First-principles data

| compound | symmetry | case | method | remark | result |
|---|---|---|---|---|---|
| IrLiTe₂ | P-3m1 | - | PBEsol | - | V/N 21.1 Å³/atom |
| GaCdAsSe | R3m | - | LMBJ | - | computed Eg 1.25 eV |
| wolframite-type MoNiO₄ | P2/c | (010) in-plane biaxial strain of -1% | MACE-MPA-0 (machine-learned potential) | not the ground state | V/N 11.0 Å³/atom |
| HfZrTiTeO5 | P1 | - | HSE06+D3(BJ) | - | E_form -2.82 eV/atom |
| CuPt₅ | Cmmm | - | LDA | - | density of states N(E) averaged over approximately EF ± 0.2 eV 1.033 states/eV per atom |
| CsClF | I4/mmm | - | r2SCAN+rVV10 | doubtful | orientationally averaged effective hole mass (harmonic average) 5.661 m0 |
| Cu₂RhBa | R-3m | - | LDA | - | E_form -0.04 eV/atom |
| In₄Zn₂Ti₅Zr | I4mm | - | LDA | doubtful: it includes the strain energy of another functional's geometry | E_form -0.24 eV/atom |